Calculated properties

## SnO (Iba2)
r²SCAN+rVV10 results
electron effective mass: 0.50 m_0

## monoclinic ordered SClI (C2/c, no. 15)
rev-vdW-DF2 results
mean atomic volume: 37 Å³/atom

## monoclinic EuBa2S6 (C2, no. 5)
r2SCAN results
remark: the magnetic order is undecided
net spin moment: 0.8 μB per atom

## HgZn3Se4 (P-43m)
r2SCAN results
density: 6.09 g/cm3
E_compound − E_competing phases: 17 meV per atom
cohesive energy Ec: 2.56 eV per atom

## hexagonal CuCaSi (P63/mmc, no. 194)
r²SCAN+rVV10, from the optical spectrum results
plasma frequency of the conduction electrons: 5.18 eV

## PtSbS (P213)
r²SCAN+rVV10 results
density: 9.64 g/cm3
E_compound − E_competing phases: 21 meV per atom
cohesive energy Ec: 4.46 eV per atom
density of states at the Fermi energy: 0.41 per eV per atom

## CuGa5Se8 (P-42m)
DD-r²SCANH with spin-orbit coupling results
calculated energy gap: 1.6 eV

## monoclinic ScS2C2N2Cl (C2/m, no. 12)
r²SCAN+D4 results
remark: without LO-TO splitting
highest phonon wavenumber at q = 0 (without LO–TO splitting): 2117 cm-1